Fr₃Co₂F₇ (#139); r2SCAN+U; volume 18.2 Å³ per atom
KMgMnCl₆ (#15); r2SCAN+U+rVV10; volume 26.3 Å³ per atom
Ac3Pt4Si2 (C2/m); DFT (r2SCAN); volume 24.1 Å³ per atom
HfNbRh₆ (#123); DFT (r2SCAN); volume 14.7 Å³ per atom